Simulation summary

| crystal | symmetry | system | method | remark | result |
|---|---|---|---|---|---|
| SrHfBi2Sb2 | Aem2, No. 39 | +1.5% isotropic strain within the (100) plane | DFT-PBEsol | - | density of states within about 0.4 eV of the Fermi level 0.539 states/eV per atom; mean in-plane stress, positive in tension 1.548 GPa |
| InYO3 | P3m1, No. 156 | - | DFT-PBE | doubtful: the cell is unstable against strain in DFT | elastic constant C11 217.1 GPa; elastic constant C12 152.8 GPa; elastic constant C13 98.66 GPa; elastic constant C33 157.5 GPa; elastic constant C44 48.86 GPa |
| Al3BSb4 | R3m, No. 160 | - | SevenNet-l3i5 (machine-learned potential) | - | volume 27.3 Å³/atom |
| TlAuNBi | R3m, No. 160 | at p = 3 GPa | DFT-r2SCAN | - | volume 22.6 Å³/atom |